When BCHf2 (Amm2, orthorhombic) is calculated with DFT (r2SCAN) (remark: without LO-TO splitting), the top optical phonon is 562 cm⁻¹.
When C2Si2TiW3 (P3m1, trigonal) is calculated with PBEsol+DMFT, the largest lasting moment of a d shell in the paramagnet is 0.018 μB, the largest instantaneous moment of a d shell is 1.563 μB and the mass enhancement of the quasiparticles is 1.012.